crystal, case, theory, remark, result
addition reaction VOCl3 + SiH4 → V(SiH3)(OH)Cl3 in the gas phase, -, transition-state theory with Eckart tunneling on ωB97M-V//ωB97X-D3(BJ), not checked against measurements; may be far slower at low pressure, "log₁₀ reaction probability per collision (100 °C, high-pressure limit) -27.2; log₁₀ reaction probability per collision (200 °C, high-pressure limit) -22.5; log₁₀ reaction probability per collision (300 °C, high-pressure limit) -19.3; log₁₀ reaction probability per collision (400 °C, high-pressure limit) -17.0"
the gas-phase addition OsO4 + SiH4 → OsH(O)3(SiH3O), -, transition-state theory with Eckart tunneling on ωB97M-V//ωB97X-D3(BJ), not checked against measurements; may be far slower at low pressure, "log₁₀ reaction probability per collision (100 °C, high-pressure limit) -22.8; log₁₀ reaction probability per collision (200 °C, high-pressure limit) -18.6; log₁₀ reaction probability per collision (300 °C, high-pressure limit) -15.9; log₁₀ reaction probability per collision (400 °C, high-pressure limit) -14.0"
bare amorphous HfO2 substrate, "reaction [C6H5N]H* + MoCl5 → [C6H5N]MoCl4* + HCl at a full inhibitor layer of aniline (bound by aniline → C6H6N* + H*; 1.7 per nm²), less one molecule per cell,, 1.19 nm² cell, gas at 10 Pa", transition-state theory on optB88-vdW//r2SCAN+rVV10, not checked against measurements; an upper limit; one patch of a glass that a learned potential made; the reference layer relaxed to a lower form; with estimated vibrations, decadic logarithm of the reaction probability per incident molecule at 400 °C 0.0
amorphous Si3N4 with surface densities of 4.3 NH2 and 4.3 NH per nm², "reaction [C5H7O2]* + Ru(cymene)(chd) → [C5H7O2]Ru(cymene)* + chd (Ru(cymene)(chd) = (1,3-cyclohexadiene)(p-cymene)ruthenium) at a full inhibitor layer of acetylacetone (enol) (bound by Hacac + NH2* → C5H7O2* + NH3; 3.4 per nm²), 1.16 nm² cell, gas at 10 Pa", transition-state theory on rev-vdW-DF2//r2SCAN+rVV10, not checked against measurements; its edge-sharing tetrahedra may be unusually reactive; no saddle was found; one patch of a glass that a learned potential made; the products lie above the transition state; the slab has a lower form; with estimated vibrations, decadic logarithm of the reaction probability per incident molecule at 250 °C -24.0
amorphous WO3 with 4.1 OH per nm² (a model of tungsten's native oxide), "reaction O-H* + Hf(NO3)4 → O-Hf(NO3)3* + HNO3, 1.46 nm² cell, gas at 10 Pa", transition-state theory on ωB97M-V//r2SCAN+rVV10, r2SCAN+rVV10 missed its lab check on sticking probabilities; a higher saddle may lie on the way; an upper limit; no saddle was found; one patch of a glass that a learned potential made; the path is probably at a poor site, decadic logarithm of the reaction probability per incident molecule at 250 °C 0.0
gas-phase abstraction Ru(C6H6)(chd) + OH → Ru(cyclo[CH2CHCHCHCHCH])(C6H6) + H2O, "chd: 1,3-cyclohexadiene", transition-state theory with Eckart tunneling on ωB97M-V//ωB97X-D3(BJ), "not checked against measurements; in ωB97M-V at 300 °C it's limited by collisions, so only an upper bound; part of the path wasn't followed, so the barrier may be higher; overstated, as the saddle lies below the reactants", "log₁₀ reaction probability per collision (100 °C, high-pressure limit) 0.0; log₁₀ reaction probability per collision (200 °C, high-pressure limit) 0.0; log₁₀ reaction probability per collision (300 °C, high-pressure limit) -0.2; log₁₀ reaction probability per collision (400 °C, high-pressure limit) -0.5"
(0001) facet of hexagonal La2O3 bearing 10.0 hydroxyl (OH) groups per square nanometer, "reaction OH* + BuSH → SBu* + H2O (BuSH = butanethiol), 1.20 nm² cell, gas at 10 Pa", transition-state theory on r2SCAN+rVV10, "this method missed its lab check on sticking probabilities; an upper limit; no saddle was found; the slab has a lower form; the surface has many forms, and lower ones may exist", decadic logarithm of the reaction probability per incident molecule at 250 °C -0.1
the gas-phase protolysis TiF4 + H2O2 → Ti(OOH)F3 + HF, -, transition-state theory with Eckart tunneling on ωB97M-V//ωB97X-D3(BJ), this method missed its lab check on rates, "log₁₀ reaction probability per collision (100 °C, high-pressure limit) -8.7; log₁₀ reaction probability per collision (200 °C, high-pressure limit) -7.9; log₁₀ reaction probability per collision (300 °C, high-pressure limit) -7.4; log₁₀ reaction probability per collision (400 °C, high-pressure limit) -7.0"